Task: estimate the PET-OMAD-S (machine-learned potential) result for Na4Br3Cl (Pm-3m).
Answer: formation energy referenced to the Fm-3m phases of NaCl and NaBr 7.926 meV/atom